r2SCAN+D3(BJ) gives Cd5OTe4 [I-4m2] a direction-averaged hole mass m_h (harmonic mean) of 0.674 mₑ. MACE-MPA-0 (machine-learned potential) gives W2VHf [Cmmm] a lowest zone-center optical phonon frequency (negative if imaginary) of 75.47 1/cm. BLYP gives AlCuTa2 [I4/mmm] a D(E) averaged from about 0.2 eV below to about 0.2 eV above E_F of 0.508 states/eV per atom and a mean Fermi speed of 4.905 10⁵ m/s. r2SCAN+D3(BJ) gives SbAsTe3 [Cm] a mass per unit volume of 6.135 g/cm3, an average distance from each atom to its closest neighbor of 2.806 Å, a unit-cell parameter a of 14.82 Å, a unit-cell edge length b of 4.137 Å, a lattice constant c of 10.28 Å and a β angle of the conventional unit cell of 95.28 degrees. vdW-DF3-opt2 predicts that Co3CaSr2Si6 [C2/m] has a D(E) averaged from about 0.4 eV below to about 0.4 eV above E_F of 0.713 states/eV per atom. SevenNet-l3i5 (machine-learned potential) predicts that tI16-B2CO has an atomic volume of 6.2 Å³/atom. SCAN+rVV10 predicts that CeFeGe3 [I4mm] (at 2.5 GPa) has a theoretical band-gap energy of 0.00 eV. When CeFeGe3 (BaNiSn3 type, I4mm) at ambient pressure is measured, the band gap is 0 eV (a metal, no gap). PET-OMat-S (machine-learned potential) predicts that NbTaSi3C5 [P3m1] (remark: without LO-TO splitting) has a highest optical phonon frequency at Γ of 784 1/cm.